Calculated properties

Calculations on the (11-28) surface of NaAgF2 (P63/mmc) with r2SCAN yield a surface energy of 0.5 J/m². With r2SCAN, we obtain for the (221) facet of tetragonal ScNi4P2 (P4_2/mnm, No. 136) (spin-paired calculation) a surface energy of 1.8 J/m².